Computed values

hexagonal Ga2S3, N_S, Wyckoff 6a (0.0, 0.35, 0.87), at the chemical potential limit that most favors the defect by r²SCAN with HSE06 band edges (remark: further charges may be stable) → formation energy (EF = Eg/2) 1.42 eV